## Cs₂K₂OsO₄ [C2/m]
AM05 results
magnetic moment: 0.22 μ_B/atom

## CsNiC₂N₂Br [I4/mmm]
DFT (PBEsol) results
magnetic moment: 0.14 μ_B/atom

## Fe₉Mo₃Co₂ [Amm2]
DFT (PBEsol) results
magnetic moment: 1.45 μ_B/atom

## Ir₈Rh, (100) film, ≈8-Å-thick layer, film plane {110} in the underlying cubic frame, outermost Ir exchanged for Ni
DFT (PBEsol) results
magnetic moment: 0.20 μ_B/atom

## FePd₄Ni₇ [P2/m]
r2SCAN meta-GGA results
magnetic moment: 0.83 μ_B/atom

## MnRuCoSi [F-43m], (110) face, film thickness 6.1 Å
r2SCAN meta-GGA results
magnetic moment: 1.12 μ_B/atom

## Ni₅In [Cmmm]
r2SCAN meta-GGA results
magnetic moment: 0.42 μ_B/atom

## Ba₂UMnS₆ [Fm-3m]
PBEsol+SOC results
magnetic moment: 0.48 μ_B/atom

## CsTiTeSe [Cc]
PBE0 results
magnetic moment: 0.25 μ_B/atom

## TaCo₅ [Cmmm], (100) face, film thickness 5.3 Å
r2SCAN meta-GGA results
magnetic moment: 1.24 μ_B/atom

## Co₄Zn [I4/m], (110) face, film thickness 3.9 Å
r2SCAN meta-GGA results
magnetic moment: 1.49 μ_B/atom

## Mn₂Fe₅Co [P-6m2]
r2SCAN meta-GGA results
remark: doubtful
magnetic moment: 2.91 μ_B/atom

## Co₂AgAl₄ [R3m], (11-20) face, film thickness 5.6 Å
r2SCAN meta-GGA results
magnetic moment: 0.40 μ_B/atom

## NdTlS2 [R-3m]
PBEsol+SOC results
magnetic moment: 0.74 μ_B/atom

## WTi₂O₆ [P-31m], (10-10) face, film thickness 4.3 Å
HSE06 hybrid DFT results
magnetic moment: 0.22 μ_B/atom

## Cu₄CoSn₂S₇ [C2]
MS1 results
remark: not the ground state
magnetic moment: 0.21 μ_B/atom